Calculated properties

Ti2BC [Amm2] was studied in PET-MAD-S 1.6 (machine-learned potential), where its lowest optical-branch frequency at the BZ center (negative for an imaginary mode) equals 307.4 cm-1.

Within HSE06+D3, XeF₂ [I4/mmm] (at 6 GPa) is found to have a lowest optical-branch frequency at the BZ center (negative for an imaginary mode) of 178.0 cm-1.